First-principles data

r2SCAN on r2SCAN+rVV10 geometries gives a Hf atom (in Cl3Hf; bonded to 3 Cl, and to 3 O of the surface) of the adsorbed product of the step HfCl4 → HfCl3* + Cl* on bare rutile SnO2(110) (coverage 0.78 per nm²) (remark: the product may have lower forms) a Bader effective charge of hafnium in the ground state of 2.49 e, a q_Bader(Hf) with the core hole (hole charge included) of 2.55 e and a ΔN_Bader of the adsorbate (core-hole state minus ground state, overestimates charge transfer) of 0.49.

r2SCAN + one-dimensional multiphonon theory with HSE06 coupling predicts that Pb substituting for Si (Pb_Si) in β-trisilicon tetranitride [No. 176] (net spin 0 μB at charge 0 and 1 μB at charge -1) (remark: one charge is never the lowest (negative U); other routes probably dominate; such values missed their lab check badly, and real capture can be far faster) has a hole capture cross-section σp at 300 K via direct multiphonon emission, defect charge q = -1 before capture of 6.8e-24 cm².

RPBE on rescaled r2SCAN geometries gives a free-standing [001] nanowire (d = 0.78 nm) of titanium monoaluminide [No. 123] (indices of the four-atom cell, 12 atoms per repeat, as Al6Ti6) a N(EF) of 0.597 states/(eV atom).

RPBE on rescaled r2SCAN geometries gives a free-standing 3.06 nm thick (001) film of NiSi [Pnma] (44 atomic layers, both faces Si-terminated and cut 0.59 Å above the next Ni layer, 300 K, current along [010]) (remark: not checked against measurements; a slightly lower magnetic state may exist) a ballistic conductance per unit width at E − EF = -0.2 eV of 18.8 G₀/nm, a ballistic conductance per unit width at E − EF = -0.1 eV of 19.8 G₀/nm, a ballistic conductance per unit width at E − EF = +0.1 eV of 20.3 G₀/nm and a ballistic conductance per unit width at E − EF = +0.2 eV of 20.5 G₀/nm.

ωB97M-V//ωB97X-D3(BJ) gives the electron-induced heterolytic cleavage OsOF3 → OsOF2⁺ + F⁻ in the gas phase (remark: not checked against measurements) a reaction threshold energy from thermochemistry at 0 K of 10.08 eV.

PBEsol on r2SCAN geometries predicts that Ge substituting for Al (Ge_Al) in copper dialuminide [No. 140] (rich limits set by the pure elements or spontaneous vacancies, ignoring other compounds) (remark: not checked against measurements) has a defect formation energy of dissolved Ge, Cu-rich chemical potentials, bulk Ge reference of 0.01 eV and a defect formation energy of dissolved Ge, Al-rich chemical potentials, bulk Ge reference of 0.27 eV.

optB88-vdW//rev-vdW-DF2 predicts that ring scission on Rh(211) (*cyclo[BBB] → *BBB) (remark: not checked against measurements; the surface itself rearranges) has a reaction energy at infinite separation of the adsorbed species of -0.83 eV.

DFT (PBEsol) predicts that Pt5SiSb [P4/mmm] (r2SCAN structure) has a (ρ₀λ)_a, constant mean free path of 20.9 ×10⁻¹⁶ Ω m², a c-axis ρ₀λ figure of merit in the constant-mean-free-path approximation of 12.0 ×10⁻¹⁶ Ω m² and a ρλ (constant λ, from direction-averaged σ) of 16.8 ×10⁻¹⁶ Ω m².

HSE06-D3(BJ)//r2SCAN+rVV10 with a ωB97M-V cluster correction gives the etch step (*Si)(*SiH)2SiCl + Cl(g) → (*SiH)2SiCl2 + *Si• (Cl• breaking the Si-Si back bond) on Si(110):H with one H per top Si (1.25 nm² cell) (remark: not checked against measurements; without the halogen atom's spin-orbit coupling) an energy of the product relative to the separated reactants of -1.67 eV.

RPBE//rev-vdW-DF2 predicts that bond scission in HCN* yielding CH* + N* on Si-terminated TiSi(210) (axes chosen so that b < c < a) has a reaction barrier measured from the adsorbed reactant of 0.90 eV and an ETS − E(gas-phase reactant) of -0.05 eV.

PBE0-D3(BJ)/SMD//B3LYP-D4 with 12 explicit outer waters gives the aqueous equilibrium [Sn(H2O)6]⁴⁺ + Cl⁻ ⇌ [SnCl(H2O)5]³⁺ + H2O (remark: the same calculation in ωB97M-V/SMD missed its lab check; the method's mean absolute error on like measurements is 2.2 log units) a log10 of the association constant at 25 °C of 4.7.

rev-vdW-DF2 gives a 3-layer stack of WSi2N4 in AbBcBbA BcCaCcB AbBcBbA stacking (sites lettered from the bottom, anions in capitals) (remark: not checked against measurements) a computed energy gap of 1.92 eV.

B3LYP-D4/C-PCM with no outer waters predicts that aqueous C6H19N4⁺ (singlet, protonated at amine N; ligand, in any protonation state: triethylenetetramine) has a maximum harmonic frequency ω_max of 3573 cm⁻¹.

optB88-vdW//rev-vdW-DF2 predicts that the reaction CH2OH* → HCHO* + H* on Mo(111) (remark: the same calculation in rev-vdW-DF2 missed its lab check) has a reaction barrier measured from the adsorbed reactant of 0.49 eV.

rev-vdW-DF2 predicts that the elementary step *SiF + *H → *HF + *Si on the Ni-terminated (100) surface of δ-phase Ni2Si (b < a < c setting) has a length of the breaking F-Si bond in the transition state of 1.98 Å, a dTS(F-H), forming bond of 1.17 Å, a modulus of the imaginary harmonic frequency of the transition structure on a rigid slab of 948 cm⁻¹, a net Bader charge on the adsorbate in the activated complex of 0.34 e and a ZPE correction to the forward barrier of -0.08 eV.

ωB97M-V without VV10//ωB97X-D3(BJ) gives gaseous GeHMeCl (name: chlorohydrido(methyl)germanium) a μ_tot of 2.46 D.